Simulation summary

We ran GFN1-xTB (tight binding) on monoclinic GaAlP2 (No. 8) (ε_biax = +2% in the (010) plane) and found that its volume per atom is 22.5 Å^3/atom.

When BaSrTi2O6 (P4/mmm) is calculated with AM05, the volume per atom is 12.3 Å^3/atom.